WPt2Ni (Pmmm)
functional: PBEsol
remark: without LO-TO splitting
top zone-centre optical mode: 221 cm⁻¹

TiMo (Cmme)
functional: r2SCAN
DOS within ~0.2 eV of E_F: 1.271 states/eV per atom
mean Fermi velocity ⟨v_F⟩: 3.088 10⁵ m/s

V-Mn-Ru-Ir compound V2MnRu2Ir (I4/mmm, no. 139)
functional: PBEsol
remark: not the ground state
bulk elastic modulus: 251 GPa

aluminum oxide AlO (I4/mmm, no. 139)
functional: OFR2
average volume per atom: 13 Å³ per atom